We ran DFT-PBEsol on a neutral Ir vacancy (site 1 of 3) in La4Ir3Cu (space group Pmm2) (32-atom cell) and found that its N(E) within ~0.4 eV of E_F is 0.622 states/eV per atom.
When LiSn3BiTe5 (space group R3m) is calculated with PET-OMAD-S (machine-learned potential), the B_0 is 33 GPa.